{"formula": "α-cristobalite SiO2(101) with 4.9 single silanols per nm²", "case": "band of the bend of OH bonded to Si (mixed with the motion of the slab's own bonds; the 3rd highest in wavenumber of 3 such; one mode per cell) at the reacting site after the step Ge-O-H* + HfCl4 → Ge-O-HfCl3* + HCl (earlier: GeCl4 binds at O-H and loses Cl as HCl, then H2O replaces the grafted group's Cl with OH, releasing HCl (three times)), 1.6 nm² cell", "xc": "DFT (PBEsol)", "remark": "such values missed their lab check in r2SCAN+rVV10; the product may have lower forms; less sure, as it couples to atoms that were held", "harmonic wavenumber [cm-1]": 860}